- monoclinic ZnCu₃LiSi₂S₇ (Cc): r2SCAN bulk modulus B 72 GPa
- orthorhombic NbBa₂As₃ (Pnma): r²SCAN+rVV10 formation energy from the elements -1.1 eV/atom
- hexagonal NbTiN₂ (P6₃/mmc): r2SCAN (remark: the magnetic order is undecided) net magnetic moment μ 0.0 Bohr magnetons per atom
- GdYFe2O6 (Pmc21): HSE06 computed smallest valence-to-conduction band separation at the same k-point 3.65 eV, crystallographic density D_x 6.64 g/cm³, signed distance to the hull of all other phases (positive above) 11 meV atom⁻¹